First-principles data

Task: estimate the r2SCAN+rVV10 result for a dilute Mg solute on Sn's site in α-SnO [P4/nmm].
Answer: ΔH_sol at saturation 1.00 eV and change in volume on solute incorporation -1.4 Å³ per solute atom